Computed values

diamond-cubic Ge [Fd-3m], Ga on Ge's site next to a vacancy of Ge, at the measured lattice, charge -2, spin 1/2, about Cs symmetry, nucleus: Ge with 4 Ge at 2.45 to 2.51 Å, 4.47 Å from the atom with the most spin, mean of 2 alike; r2SCAN on HSE06 geometries (remark: probably depends on the cell's size; sensitive to the k-mesh; the isotropic part lacks core polarization); ⁷³Ge isotropic HF parameter a -5.35 MHz; ⁷³Ge dipolar hyperfine constant T (A∥ = a_iso + 2T) -0.83 MHz